Simulation summary

[PBEsol] Si5CGe4 in Cm, In substituting for Si (site 4 of 5), 1 in 20: density of states within about 0.4 eV of the Fermi level = 0.125 states/eV per atom
[r²SCAN+rVV10] Cs2MoBr6 in Fm-3m, no. 225, Se_Br, substituted fraction x = 1/24: density of states within about 0.4 eV of the Fermi level = 0.257 states/eV per atom, spin polarisation near the Fermi level = 98.54 %, net spin moment of the cell = 7 μB, largest spin moment on one atom = 1.632 μB